Calculated properties

LAK + Boltzmann transport with a constant relaxation time run on CaPdIn2 (Cmcm), r2SCAN structure, axes a < c < b (remark: the same calculation in r2SCAN missed its lab check on Hall coefficients for a constant mean free path; a component's sign depends on the scattering that is assumed) finished: ordinary weak-field Hall coefficient at 295 K (negative if electron-like) (field along a) = -0.595 ×10⁻¹⁰ m³/C, ordinary weak-field Hall coefficient at 295 K (negative if electron-like) (field along b) = 3.34 ×10⁻¹⁰ m³/C, ordinary weak-field Hall coefficient at 295 K (negative if electron-like) (field along c) = 1.18 ×10⁻¹⁰ m³/C, ordinary weak-field Hall coefficient at 295 K (negative if electron-like) (averaged over directions) = 1.31 ×10⁻¹⁰ m³/C
r²SCAN + SOC + Boltzmann transport with a constant mean free path run on BaPtIn2 (Cmcm, No. 63), r2SCAN structure, axes a < c < b (remark: the same calculation in r2SCAN missed its lab check; the mean Hall coefficient's sign depends on the scattering that is assumed) finished: ordinary weak-field Hall coefficient at 295 K (negative if electron-like) (field along a) = -5.49 ×10⁻¹⁰ m³/C, ordinary weak-field Hall coefficient at 295 K (negative if electron-like) (field along b) = 3.61 ×10⁻¹⁰ m³/C, ordinary weak-field Hall coefficient at 295 K (negative if electron-like) (field along c) = 0.776 ×10⁻¹⁰ m³/C, ordinary weak-field Hall coefficient at 295 K (negative if electron-like) (averaged over directions) = -0.367 ×10⁻¹⁰ m³/C
r²SCAN + Boltzmann transport with a constant mean free path run on ZrCuGeAs (P4/nmm), r2SCAN structure (remark: this method missed its lab check; a component's sign depends on the scattering that is assumed; the bands' parts of the mean Hall coefficient nearly cancel, so unequal scattering could change even its sign; so anisotropic that a polycrystal's value can lie far from the mean) finished: ordinary weak-field Hall coefficient at 295 K (negative if electron-like) (field along a) = -17.6 ×10⁻¹⁰ m³/C, ordinary weak-field Hall coefficient at 295 K (negative if electron-like) (field along c) = -0.741 ×10⁻¹⁰ m³/C, ordinary weak-field Hall coefficient at 295 K (negative if electron-like) (averaged over directions) = -12.0 ×10⁻¹⁰ m³/C
LAK + Boltzmann transport with a constant relaxation time run on Pd2As (Cmc2_1, No. 36), r2SCAN structure, axes a < c < b (remark: the same calculation in r2SCAN missed its lab check on Hall coefficients for a constant mean free path) finished: ordinary weak-field Hall coefficient at 295 K (negative if electron-like) (field along a) = -13.0 ×10⁻¹⁰ m³/C, ordinary weak-field Hall coefficient at 295 K (negative if electron-like) (field along b) = 1.70 ×10⁻¹⁰ m³/C, ordinary weak-field Hall coefficient at 295 K (negative if electron-like) (field along c) = 1.33 ×10⁻¹⁰ m³/C, ordinary weak-field Hall coefficient at 295 K (negative if electron-like) (averaged over directions) = -3.31 ×10⁻¹⁰ m³/C
PBEsol + Boltzmann transport with a constant relaxation time run on CaIrSi3 (I4mm, No. 107), r2SCAN structure (remark: the same calculation in r2SCAN missed its lab check on Hall coefficients for a constant mean free path) finished: ordinary weak-field Hall coefficient at 295 K (negative if electron-like) (field along a) = 2.89 ×10⁻¹⁰ m³/C, ordinary weak-field Hall coefficient at 295 K (negative if electron-like) (field along c) = 1.19 ×10⁻¹⁰ m³/C, ordinary weak-field Hall coefficient at 295 K (negative if electron-like) (averaged over directions) = 2.33 ×10⁻¹⁰ m³/C
PBEsol + Boltzmann transport with a constant mean free path run on La3Pd4Zn4 (Immm, No. 71), r2SCAN structure, axes a < b < c (remark: the same calculation in r2SCAN missed its lab check) finished: ordinary weak-field Hall coefficient at 295 K (negative if electron-like) (field along a) = -2.06 ×10⁻¹⁰ m³/C, ordinary weak-field Hall coefficient at 295 K (negative if electron-like) (field along b) = -0.044 ×10⁻¹⁰ m³/C, ordinary weak-field Hall coefficient at 295 K (negative if electron-like) (field along c) = -1.02 ×10⁻¹⁰ m³/C, ordinary weak-field Hall coefficient at 295 K (negative if electron-like) (averaged over directions) = -1.04 ×10⁻¹⁰ m³/C
LAK + Boltzmann transport with a constant relaxation time run on SrPtGe (P213), r2SCAN structure (remark: the same calculation in r2SCAN missed its lab check on Hall coefficients for a constant mean free path) finished: ordinary weak-field Hall coefficient at 295 K (negative if electron-like) = 12.5 ×10⁻¹⁰ m³/C
PBEsol + Boltzmann transport with a constant mean free path run on Ca2Cu2Ga (Immm, No. 71), r2SCAN structure, axes a < b < c (remark: the same calculation in r2SCAN missed its lab check; the mean Hall coefficient's sign depends on the scattering that is assumed; so anisotropic that a polycrystal's value can lie far from the mean) finished: ordinary weak-field Hall coefficient at 295 K (negative if electron-like) (field along a) = -3.09 ×10⁻¹⁰ m³/C, ordinary weak-field Hall coefficient at 295 K (negative if electron-like) (field along b) = 3.08 ×10⁻¹⁰ m³/C, ordinary weak-field Hall coefficient at 295 K (negative if electron-like) (field along c) = 3.17 ×10⁻¹⁰ m³/C, ordinary weak-field Hall coefficient at 295 K (negative if electron-like) (averaged over directions) = 1.06 ×10⁻¹⁰ m³/C